Computed values

BaMgAu₂Zn₂(101̄0) (space group #164), 7.8 Å film by HISS -> workfunction 2.8 eV
HfAuAg, (110) film, about 8 Å thick, with Hg for the outermost Ag by v2-sregTM -> workfunction 4.5 eV
LaSn(001) (space group #63), 6.6 Å film by HSE06 hybrid DFT -> workfunction 3.0 eV
TiNi₂Al₅(100) (space group #139), 5.9 Å film by r2SCAN meta-GGA -> workfunction 4.5 eV